When an As_O center in ZrO2 (Pca2_1) (site 4a, local environment Zr: 3, O: 1, mean bond length at the site 2.23 Å) is calculated with r2SCAN meta-GGA, the shortest As–Zr separation, defect charge 0 is 2.43 Å, the As dopant offset from the lattice site at q = 0 is 0.52 Å, the shortest As–Zr separation, defect charge -1 is 2.43 Å and the As dopant offset from the lattice site at q = -1 is 0.64 Å. When a C atom (bonded to 2 H and 2 C; C-C 1.52 to 1.53 Å) of intact adsorbed HexSH on half-monolayer (2×1) phase of O in triply coordinated sites on Mo(110) (surface coverage 0.89 nm⁻²) is calculated with r2SCAN ΔSCF on r2SCAN+rVV10 geometries (remark: its lab check passed, but had no case like this; at best metastable, as a reacted form is lower; the hole is probably overscreened in this small cell), the E_B(C 1s) (E_F = 0, calibrated to one experimental line) is 285.46 eV. We ran r2SCAN-D4/SMD//B3LYP-D4 on OH⁻-mediated Si–Ge bond scission in the SiGe model cluster SiH2(GeH3)-GeH3 in water (extra explicit waters: 3, etchant: 1 M, mechanism: associative) (remark: this method missed its lab check; ωB97M-V's barriers for Ge and SiGe are far above those from measured etch rates) and found that its largest free energy barrier at 25 °C measured from the reactants or any preceding minimum is 51.5 kJ mol⁻¹ and its decadic logarithm of the Eyring–Polanyi rate per bond in s⁻¹ at 25 °C with etchant at 1 mol dm⁻³ is 3.8. When the product complex of the gas-phase reaction MoO2Br2 + Si(OSiH3)3 → MoO2Br + SiBr(OSiH3)3 (doublet; second reactant: a molecular model of an E′ centre, which is a threefold Si with an unpaired electron; surface modeled: silica) is calculated with r2SCAN-D4//ωB97X-D3(BJ) (remark: not checked against measurements), the enthalpy at 298 K with respect to the infinitely separated reactants is -140.6 kJ mol⁻¹. We ran HSE06 on r2SCAN geometries on an O atom (neighbours Ga at 1.96 Å (which has 4 O), In at 2.12 Å (5 O), Zn at 2.16 Å (4 O), In at 2.23 Å (5 O); 2.07 Å from the defect) at an O vacancy holding one H (charge -1; as H on metal; the missing O was bonded to 1 In, 2 Ga and 1 Zn; nearest metals Ga at 1.8 Å, Ga at 2.1 Å, In at 2.3 Å, Zn at 2.4 Å and In at 3.7 Å) in amorphous InGaZnO4 (remark: such values missed their lab check; a learned potential made the glass; metals trap two of the electrons, and in HSE06 such forms are almost never as stable as charge +1) and found that its oxygen-17 quadrupolar coupling C_Q is -2.63 MHz and its electric field gradient asymmetry parameter is 0.71. When the appearance of F⁺ from gaseous CH3F under electron impact (co-products: CH3 + 2 e⁻) is calculated with PBE0-D3(BJ)//ωB97X-D3(BJ), the thermodynamic threshold (T = 0 K) is 22.04 eV. When cleavage of CCHCHCHC* into CHCHC* and CHC* on γ-TiAl(110) terminated by Al is calculated with harmonic transition-state theory on r2SCAN+rVV10//rev-vdW-DF2 (remark: the same calculation in rev-vdW-DF2 missed its lab check on barriers; a much lower path may exist; the slab's lower magnetic state isn't used), the lg(k_fwd/s⁻¹) at 200 °C is -3.0, the lg(k_fwd/s⁻¹) at 300 °C is -0.3, the lg(k_fwd/s⁻¹) at 400 °C is 1.6 and the log10 of the reverse reaction rate per site in s⁻¹ at unit coverages and 300 °C is 3.0. When gaseous Mo(NMe2) (name: (dimethylamido)molybdenum) is calculated with CCSD(T)//ωB97X-D3(BJ) (remark: not checked against measurements), the VIE is 6.17 eV, the adiabatic IP is 6.06 eV, the vertical electron affinity is 0.64 eV, the AEA is 0.70 eV and the vertical detachment energy of the anion is 0.70 eV. When the F-for-O substitution in amorphous In-Zn oxide with 1 In to every 1 Zn (on the oxygen site formerly bound to zinc at 1.95 and 2.08 Å and to indium at 2.07 and 2.14 Å, Fermi energy at the conduction band edge, with respect to ½F2 and ½O2) is calculated with HSE06 hybrid DFT (remark: a learned potential made the glass; not checked against measurements; one site in one model; the ion has left its site, so it's more like an interstitial near a neutral vacancy), the formation energy in charge state -1 is 1.62 eV. We ran PBEsol on HSE06 geometries on the N_i–H_i complex in baddeleyite-type HfO2 (charge -1, spin 1/2, about C1 symmetry, nucleus: H with 1 N at 1.01 Å and 2 Hf at 2.45 to 2.51 Å, part of the defect, 1.01 Å from the atom with the most spin) (remark: this charge is never the stable one) and found that its isotropic component of the ¹H hyperfine tensor is -28.3 MHz, its electron–nuclear dipolar coupling A_dip of ¹H (A∥ = A_iso + 2A_dip) is 18.9 MHz and its Voronoi atomic spin population ρ is 0.023 electrons. We ran rev-vdW-DF2//r2SCAN+rVV10 on the reaction SiMe3(NEt2) → SiMe3* + NEt2* (SiMe3(NEt2) = (diethylamino)trimethylsilane) on amorphous Al2O3 with 7.2 OH per nm² (1.11 nm² cell) (remark: not checked against measurements; one patch of a glass that a learned potential made; the slab has a lower form) and found that its E(adsorbed products) − E(separated reactants), with the surface annealed is -0.77 eV. We ran DFT (PBEsol) on a single W adatom on Ta(110) with 0.25 ML Co substituted into the top layer (remark: the adatom is metastable, as it's lower once it enters or rearranges the surface; the added element's arrangement is assumed) and found that its adatom–Co bond length (shortest) at the most stable site is 2.25 Å, its z_ad − z_top(clean) at the lowest-energy site is 1.17 Å, its Bader charge at the preferred adsorption site is -0.45 e and its adatom spin moment magnitude (Hirshfeld) at the preferred adsorption site is 0.00 Bohr magnetons.